Relaxed structures from a DFT study of these cases:
- bis(2,4-dimethylpentadienyl)ruthenium adsorbed on a full inhibitor layer of butanethiol (bound by BuSH → C4H9S* + ½ H2; 6.1 per nm²) on bare Cu(111)
- the reaction [C4H9S]* + Ru(dmpd)2 → dmpd* + [C4H9S]Ru(dmpd) (Ru(dmpd)2 = bis(2,4-dimethylpentadienyl)ruthenium) at a full inhibitor layer of butanethiol (bound by BuSH → C4H9S* + ½ H2; 6.1 per nm²) on bare Cu(111)
- the reaction Ru(dmpd)2 → Ru(dmpd)* + dmpd* (Ru(dmpd)2 = bis(2,4-dimethylpentadienyl)ruthenium) at a full inhibitor layer of butanethiol (bound by BuSH → C4H9S* + ½ H2; 6.1 per nm²) on bare Cu(111)
- the reaction Ru(dmpd)2 → C14H21Ru* + H* (by C-H scission; Ru(dmpd)2 = bis(2,4-dimethylpentadienyl)ruthenium) at a full inhibitor layer of butanethiol (bound by BuSH → C4H9S* + ½ H2; 6.1 per nm²) on bare Cu(111)
- bis(2,4-dimethylpentadienyl)ruthenium adsorbed on a full inhibitor layer of butanethiol (bound by BuSH → C4H9S* + ½ H2; 6.1 per nm²), less one molecule per cell, on bare Cu(111)
- the reaction Ru(dmpd)2 → C14H21Ru* + H* (by C-H scission; Ru(dmpd)2 = bis(2,4-dimethylpentadienyl)ruthenium) at a full inhibitor layer of butanethiol (bound by BuSH → C4H9S* + ½ H2; 6.1 per nm²), less one molecule per cell, on bare Cu(111)
- the reaction [C4H9S]* + Ru(dmpd)2 → dmpd* + [C4H9S]Ru(dmpd) (Ru(dmpd)2 = bis(2,4-dimethylpentadienyl)ruthenium) at a full inhibitor layer of butanethiol (bound by BuSH → C4H9S* + ½ H2; 6.1 per nm²), less one molecule per cell, on bare Cu(111)
- the reaction Ru(dmpd)2 → Ru(dmpd)* + dmpd* (Ru(dmpd)2 = bis(2,4-dimethylpentadienyl)ruthenium) at a full inhibitor layer of butanethiol (bound by BuSH → C4H9S* + ½ H2; 6.1 per nm²), less one molecule per cell, on bare Cu(111)

They can include metastable forms and reference structures, such as a clean host or a free molecule. Learned potentials proposed many of the starting structures, and made any amorphous part.

A slab (C32Cu108H72S8), relaxed in r2SCAN+rVV10 with the first 54 atoms held:
220
Lattice="13.0813 0 0 -6.5407 11.3288 0 0 0 27.5" pbc="T T F"
Cu 2.907 0 6
Cu 7.267 0 6
Cu 11.628 0 6
Cu 0.727 1.259 6
Cu 5.087 1.259 6
Cu 9.448 1.259 6
Cu -1.454 2.518 6
Cu 2.907 2.518 6
Cu 7.267 2.518 6
Cu 0.727 3.776 6
Cu 5.087 3.776 6
Cu 9.448 3.776 6
Cu -1.454 5.035 6
Cu 2.907 5.035 6
Cu 7.267 5.035 6
Cu -3.634 6.294 6
Cu 0.727 6.294 6
Cu 5.087 6.294 6
Cu -1.454 7.553 6
Cu 2.907 7.553 6
Cu 7.267 7.553 6
Cu -3.634 8.811 6
Cu 0.727 8.811 6
Cu 5.087 8.811 6
Cu -5.814 10.07 6
Cu -1.453 10.07 6
Cu 2.907 10.07 6
Cu 1.454 0 8.055
Cu 5.814 0 8.055
Cu 10.174 0 8.055
Cu -0.727 1.259 8.055
Cu 3.634 1.259 8.055
Cu 7.994 1.259 8.055
Cu 1.454 2.518 8.055
Cu 5.814 2.518 8.055
Cu 10.174 2.518 8.055
Cu -0.727 3.776 8.055
Cu 3.634 3.776 8.055
Cu 7.994 3.776 8.055
Cu -2.907 5.035 8.055
Cu 1.454 5.035 8.055
Cu 5.814 5.035 8.055
Cu -0.727 6.294 8.055
Cu 3.634 6.294 8.055
Cu 7.994 6.294 8.055
Cu -2.907 7.553 8.055
Cu 1.454 7.553 8.055
Cu 5.814 7.553 8.055
Cu -5.087 8.811 8.055
Cu -0.727 8.811 8.055
Cu 3.634 8.811 8.055
Cu -2.907 10.07 8.055
Cu 1.454 10.07 8.055
Cu 5.814 10.07 8.055
Cu 0.013 -0.001 10.139
Cu 6.498 1.243 10.139
Cu 10.891 1.242 10.09
Cu 2.183 1.252 10.067
Cu 0.008 2.504 10.1
Cu 4.339 2.534 10.104
Cu 8.697 2.525 10.131
Cu 2.191 3.744 10.097
Cu 6.507 3.732 10.13
Cu 10.889 3.733 10.1
Cu -0.014 5.018 10.086
Cu 4.348 5.013 10.078
Cu 8.729 5.02 10.094
Cu -2.19 6.292 10.106
Cu 2.17 6.266 10.051
Cu 6.546 6.296 10.098
Cu -0.007 7.545 10.079
Cu 4.365 7.55 10.081
Cu 8.727 7.524 10.126
Cu -2.192 8.805 10.145
Cu 2.152 8.829 10.096
Cu -4.363 10.055 10.101
Cu -0.006 10.082 10.111
Cu 4.367 10.073 10.132
Cu -2.188 11.316 10.111
Cu 2.163 11.311 10.125
Cu 6.525 8.802 10.157
Cu 2.815 7.53 11.997
Cu 9.448 1.247 12.089
Cu 0.76 3.805 12.099
Cu -1.418 4.99 12.087
Cu 7.279 4.991 12.057
Cu 2.868 5.073 12.091
Cu 0.735 6.257 12.112
Cu 5.106 6.258 12.081
Cu -1.432 7.454 12.144
Cu 0.7 8.805 12.147
Cu -3.653 11.271 12.138
Cu 7.273 0.01 12.213
Cu 0.843 1.324 12.154
Cu 4.946 1.331 12.151
Cu -1.386 2.523 12.152
Cu 7.238 2.52 12.222
Cu 9.463 3.724 12.202
Cu 5.053 3.805 12.204
Cu -3.604 6.261 12.204
Cu 7.26 7.453 12.197
Cu -3.632 8.787 12.174
Cu 5.062 8.772 12.209
Cu -5.825 10.117 12.158
Cu -1.459 10.145 12.164
Cu 2.89 10.078 12.183
Cu 5.125 11.315 12.179
S 2.917 1.904 13.282
S -0.888 8.772 13.902
S 7.946 8.755 13.937
S 11.423 1.289 14.002
Cu 3.757 6.716 14.048
S 6.857 1.255 14.076
S 9.696 4.983 14.086
S 3.717 8.894 14.139
S 4.705 4.793 14.278
H -1.149 5.797 14.579
H 6.864 5.808 14.731
H -1.271 4.036 14.764
H 0.33 2.224 15.028
H 6.85 4.056 14.975
C -1.766 4.987 14.98
H 0.315 0.455 15.12
H 8.918 0.586 15.15
C 3.26 1.865 15.09
H 8.745 2.343 15.132
H 1.012 9.592 15.137
H -2.793 11.116 15.085
C -0.295 1.353 15.245
H 4.248 2.325 15.167
C 6.301 4.981 15.173
H 0.914 7.825 15.204
C 8.217 1.405 15.325
H -3.867 7.297 15.339
C 0.335 8.749 15.295
C -4.12 8.357 15.437
H -3.199 8.936 15.354
H 5.29 10.216 15.385
H 2.545 2.554 15.546
H 5.592 8.486 15.573
C 4.817 9.253 15.581
C 3.262 0.506 15.755
H 2.237 0.157 15.901
C -1.98 5.169 16.47
C 12.168 1.436 16.628
C -0.405 8.86 16.613
H -1.017 9.766 16.585
C 7.649 1.361 16.73
H 11.556 2.343 16.695
C 6.085 5.189 16.66
H -2.503 6.114 16.652
H -1.102 8.02 16.716
C -4.859 8.668 16.725
H -5.213 9.706 16.699
H 5.096 0.633 16.817
H 11.474 0.6 16.761
H 6.879 2.136 16.841
H 10.442 4.379 16.85
H 0 5.929 16.829
H 5.568 6.144 16.825
H 7.326 8.045 16.806
H 3.317 10.098 16.849
H 7.141 0.403 16.888
H 3.374 8.347 16.88
C 4.005 9.244 16.859
H 8.098 5.876 16.955
C 4.039 0.534 17.075
H -0.157 4.207 17.091
H 5.42 4.409 17.051
C -0.666 5.164 17.243
H 7.871 4.183 17.289
C 7.407 5.166 17.418
H 0.828 2.245 17.587
H 9.252 2.482 17.638
H 3.742 2.627 17.617
H -2.611 10.894 17.568
H 0.71 0.502 17.676
H 9.461 0.75 17.716
C 0.12 1.424 17.743
H 1.29 9.675 17.657
C 8.712 1.543 17.809
H -2.986 8.88 17.76
C 0.519 8.917 17.826
H 1.051 7.964 17.93
C -3.978 8.466 17.959
C 3.683 1.633 18.069
H -3.827 7.395 18.132
C 4.863 9.279 18.119
H 5.588 10.097 18.054
H 5.454 8.358 18.169
H 2.679 1.511 18.475
C -0.887 5.415 18.728
H 4.381 1.617 18.911
C 7.242 5.476 18.898
H -1.35 6.391 18.889
H 6.827 6.477 19.044
H -0.721 10.218 19.037
C -0.509 1.536 19.125
C -0.23 9.244 19.112
H -4.646 10.201 19.072
C 8.119 1.531 19.21
H -1.08 2.463 19.216
H -1.558 4.665 19.155
C -4.553 9.119 19.209
H 11.886 0.707 19.313
H 7.382 2.329 19.329
H 0.048 5.388 19.293
H -1.004 8.503 19.322
H 7.614 0.582 19.411
H 6.56 4.768 19.377
H 8.196 5.433 19.429
H 7.535 8.732 19.443
C 4.026 9.42 19.384
H 3.442 10.344 19.367
H 3.321 8.59 19.48
H 0.246 1.53 19.914
H 8.888 1.669 19.974
H 0.444 9.273 19.971
H -3.914 8.949 20.078
H 4.65 9.436 20.28

A slab (C46Cu108H94RuS8, net moment 1 μB), relaxed in r2SCAN+rVV10 with the first 54 atoms held:
257
Lattice="13.0813 0 0 -6.5407 11.3288 0 0 0 32.5" pbc="T T F"
Cu 2.907 0 6
Cu 7.267 0 6
Cu 11.628 0 6
Cu 0.727 1.259 6
Cu 5.087 1.259 6
Cu 9.448 1.259 6
Cu -1.454 2.518 6
Cu 2.907 2.518 6
Cu 7.267 2.518 6
Cu 0.727 3.776 6
Cu 5.087 3.776 6
Cu 9.448 3.776 6
Cu -1.454 5.035 6
Cu 2.907 5.035 6
Cu 7.267 5.035 6
Cu -3.634 6.294 6
Cu 0.727 6.294 6
Cu 5.087 6.294 6
Cu -1.454 7.553 6
Cu 2.907 7.553 6
Cu 7.267 7.553 6
Cu -3.634 8.811 6
Cu 0.727 8.811 6
Cu 5.087 8.811 6
Cu -5.814 10.07 6
Cu -1.453 10.07 6
Cu 2.907 10.07 6
Cu 1.454 0 8.056
Cu 5.814 0 8.056
Cu 10.174 0 8.056
Cu -0.727 1.259 8.056
Cu 3.634 1.259 8.056
Cu 7.994 1.259 8.056
Cu 1.454 2.518 8.056
Cu 5.814 2.518 8.056
Cu 10.174 2.518 8.056
Cu -0.727 3.776 8.056
Cu 3.634 3.776 8.056
Cu 7.994 3.776 8.056
Cu -2.907 5.035 8.056
Cu 1.454 5.035 8.056
Cu 5.814 5.035 8.056
Cu -0.727 6.294 8.056
Cu 3.634 6.294 8.056
Cu 7.994 6.294 8.056
Cu -2.907 7.553 8.056
Cu 1.454 7.553 8.056
Cu 5.814 7.553 8.056
Cu -5.087 8.811 8.056
Cu -0.727 8.811 8.056
Cu 3.634 8.811 8.056
Cu -2.907 10.07 8.056
Cu 1.454 10.07 8.056
Cu 5.814 10.07 8.056
Cu 2.169 6.267 10.039
Cu 6.506 1.244 10.135
Cu 10.889 1.242 10.092
Cu 2.181 1.251 10.063
Cu -0.003 2.503 10.098
Cu 4.339 2.534 10.097
Cu 8.7 2.523 10.123
Cu 2.178 3.741 10.088
Cu 6.508 3.734 10.127
Cu 10.894 3.735 10.098
Cu -0.012 5.034 10.114
Cu 4.335 5.017 10.106
Cu 8.728 5.022 10.098
Cu -2.187 6.293 10.098
Cu 6.536 6.296 10.114
Cu 0.012 7.529 10.107
Cu 4.383 7.533 10.08
Cu 8.727 7.531 10.119
Cu -2.185 8.802 10.141
Cu 2.149 8.834 10.078
Cu -4.359 10.06 10.102
Cu -0.007 10.085 10.109
Cu 4.366 10.068 10.131
Cu -6.528 11.326 10.136
Cu -2.187 11.315 10.106
Cu 2.164 11.309 10.127
Cu 6.53 8.804 10.155
Cu 2.849 7.572 11.943
Cu 9.447 1.243 12.09
Cu 0.844 1.326 12.143
Cu 4.981 1.32 12.134
Cu 0.705 3.785 12.09
Cu -1.45 4.995 12.112
Cu 2.822 5.015 12.081
Cu 7.286 4.996 12.061
Cu -1.417 7.455 12.141
Cu 0.712 8.822 12.14
Cu -3.645 11.305 12.136
Cu 7.277 0.015 12.223
Cu -1.403 2.502 12.169
Cu 7.252 2.528 12.219
Cu 9.462 3.713 12.186
Cu 5.049 3.779 12.202
Cu 5.086 6.244 12.162
Cu -3.608 6.293 12.182
Cu 0.764 6.259 12.206
Cu 7.265 7.465 12.192
Cu -3.616 8.809 12.168
Cu 5.076 8.771 12.197
Cu -5.812 10.123 12.158
Cu -1.456 10.148 12.163
Cu 2.899 10.085 12.195
Cu 5.126 11.306 12.179
S 2.997 1.979 13.254
H 1.898 5.634 13.453
S -0.849 8.764 13.895
S 7.985 8.759 13.938
S 11.467 1.243 14.028
S 9.926 5.001 14.02
Cu 3.271 6.516 14.012
S 6.908 1.284 14.086
S 3.683 8.733 14.092
S 4.84 4.939 14.206
H 7.092 4.423 14.722
H -0.987 5.851 14.719
H -1.042 4.074 14.759
H 6.848 6.174 14.782
H 0.376 0.322 15.036
H 0.43 2.094 15.014
C -1.588 4.986 15.017
H -2.735 11.149 14.954
H 8.989 0.627 15.135
C 3.376 1.909 15.052
H 4.376 2.344 15.124
C 6.425 5.212 15.086
C -0.207 1.229 15.219
H 8.778 2.378 15.166
H 0.959 7.798 15.178
H 1.014 9.568 15.188
C 8.27 1.424 15.334
H -3.782 7.308 15.317
C 0.356 8.702 15.303
H 5.406 9.878 15.318
C -4.064 8.359 15.43
H -3.158 8.962 15.355
H 2.68 2.597 15.54
C 4.814 8.986 15.531
H 5.485 8.125 15.551
C 3.344 0.522 15.66
H 2.31 0.197 15.788
C -1.93 5.032 16.492
C 12.319 1.268 16.631
C 6.283 5.121 16.593
C -0.392 8.733 16.62
H -1.049 9.606 16.621
H 5.182 0.432 16.723
C 7.706 1.32 16.739
H 11.688 2.157 16.748
H 10.491 4.191 16.738
H -2.504 5.941 16.705
H -1.046 7.856 16.697
C -4.815 8.636 16.718
H -5.15 9.68 16.721
H 3.388 10.024 16.734
H 11.656 0.409 16.781
H 8.274 5.872 16.832
H 7.357 8.027 16.767
C 4.002 9.118 16.804
H 7.23 0.34 16.861
H 6.913 2.065 16.88
H 8.156 4.139 16.862
H 5.705 4.227 16.86
H 3.302 8.278 16.879
C 4.121 0.447 16.978
H 5.72 5.983 16.976
H -0.03 5.818 17.14
H -0.141 4.071 17.211
C 7.668 5.05 17.222
C -0.705 4.992 17.396
H 0.996 2.12 17.514
H -2.64 10.817 17.457
H 0.955 0.373 17.559
H 4.114 2.545 17.565
H 9.576 0.776 17.652
C 0.332 1.265 17.687
H 9.22 2.483 17.744
H 1.26 9.612 17.678
C 8.764 1.49 17.824
H -2.979 8.838 17.827
C 0.534 8.807 17.831
H 1.123 7.886 17.912
H 5.701 9.855 17.916
C 3.899 1.562 17.993
C -3.961 8.378 17.961
H -3.776 7.304 18.064
C 4.861 9.168 18.065
H 5.303 8.179 18.237
H 2.879 1.584 18.379
H 3.779 4.821 18.404
H 1.95 5.133 18.523
C 7.66 5.078 18.739
H 4.571 1.422 18.843
C -1.108 5.077 18.862
C 2.953 5.321 18.889
C -0.21 1.306 19.107
H -1.814 4.28 19.117
H 7.035 4.277 19.14
H 8.666 4.952 19.149
H -1.604 6.028 19.075
H 7.264 6.026 19.114
C -0.227 9.059 19.126
H -0.803 9.988 19.062
H 3.634 10.589 19.148
C 8.188 1.294 19.22
C -4.605 8.913 19.234
H -4.74 9.998 19.175
H 7.797 0.28 19.342
H 12.227 0.448 19.306
H -0.8 2.21 19.276
H -0.932 8.251 19.34
C 4.056 9.591 19.286
H 7.363 1.988 19.401
H 7.492 8.47 19.399
H -0.253 4.983 19.533
H 3.228 8.903 19.468
H 0.597 1.291 19.844
H 8.939 1.458 19.996
C 3.185 6.17 20.001
H 0.453 9.143 19.975
H -3.99 8.701 20.111
H 5.247 5.645 20.199
H 1.078 6.583 20.202
H 4.672 9.613 20.188
H 4.945 3.075 20.323
C 4.482 6.296 20.613
C 2.045 6.765 20.661
H 4.853 7.279 20.867
H 0.549 3.356 21.029
H 2.789 2.621 21.232
C 5.343 3.126 21.338
H 6.225 3.766 21.34
H 5.668 2.121 21.625
C 2.024 7.358 21.945
C 2.97 3.247 22.103
C 0.476 3.58 22.093
Ru 3.158 5.468 22.119
H -0.124 7.062 22.094
H -0.184 4.439 22.226
C 4.322 3.626 22.325
H 4.073 8.038 22.358
H 0.436 8.713 22.39
C 0.675 7.656 22.543
H 0 2.726 22.587
C 1.822 3.85 22.705
C 3.199 7.538 22.747
H 5.726 4.942 23.233
C 4.711 4.57 23.329
H 0.683 7.484 23.619
C 1.957 4.742 23.805
H 3.001 7.772 23.789
H 1.054 5.28 24.081
H 4.387 4.474 24.354
H 2.586 4.499 24.648
